Calculations on Si(OEt)4 adsorbed on fluorinated monoclinic ZrO2(-111), with 18.0 F per nm² (coverage 0.75 per nm², intact) with r2SCAN+rVV10 (remark: not checked against measurements; the surface is metastable, as it has a lower form; a bond of the surface opens) yield an adsorption energy, defined as E(adsorbate/surface) − E(surface) − E(free adsorbate) of -1.64 eV.
Calculations on an In atom (bonded to 6 O and 1 H; to 7 O without the defect; 2.03 Å from the defect) at an O vacancy holding two H (charge 0; as two H on metals; the missing O was bonded to 3 In and 1 Zn; nearest metals Zn at 1.9 Å, In at 2.2 Å, In at 2.2 Å, In at 2.3 Å and Ga at 3.1 Å) in a-InGaZnO4 model prepared by cooling at 3 K/ps with r2SCAN meta-GGA (remark: not checked against measurements; a learned potential made the glass; with the core hole its sign may differ) yield an initial-state In 1s core-level shift (CLS) from the mean In binding energy in the defect-free film of 0.06 eV and an initial-state ΔBE(In 1s) vs. the same atom without the defect of 0.33 eV.
Calculations on the aqueous cleavage of the V-O bond of VO(OH)2-OVO(OH)2 (a cluster model of V2O5) by F⁻ (3 further explicit waters, etchant at 1 mol/L, a path on which the metal first binds the new group) with LC-ωPBE-D3(BJ)/SMD//B3LYP-D4 (remark: this method missed its lab check; includes the metal's uptake of water; the metal may hold too few waters; forms with a further bridge, which can be much lower, were left out) yield a Gibbs free energy of the reactant complex relative to the separated reactants at 25 °C of 11.3 kJ mol⁻¹, a free energy of TS1 (V–F formation with H transfer) relative to the isolated reactants at 25 °C of 37.2 kJ mol⁻¹, a relative free energy ΔG of IM1 at 25 °C (bond still intact, new ligand other than water at the metal centre, separated reactants taken as zero) of -6.0 kJ mol⁻¹, a Gibbs free energy of the second intermediate (bond intact, new non-water ligand on the metal) relative to the separated reactants at 25 °C of 3.1 kJ mol⁻¹, a relative Gibbs energy of TS3 (V-O scission, 25 °C, separated reactants = 0) of 28.3 kJ mol⁻¹ and a G_rel of the product complex (25 °C, reference: infinitely separated reactants) of 15.4 kJ mol⁻¹.
With r2SCAN+rVV10, we obtain for the etch step (*Si)SiF3 + H2O(g) → *SiH + SiF3(OH)(g) (H2O breaking the last Si-Si back bond; once the site has reacted with 2 HF) on H-terminated Si(111) with one H per top-layer Si atom (1.15 nm² cell) an interatomic Si-O distance in the activated complex (bond made by the reaction) of 1.78 Å, an interatomic Si-H distance in the activated complex (bond made by the reaction) of 2.06 Å, a r(O-H) at the TS, bond broken of 1.07 Å, a Si–Si distance at the saddle point, bond broken by the reaction of 3.16 Å and a lower bound on the magnitude of the transition-state imaginary frequency of 478 cm^-1.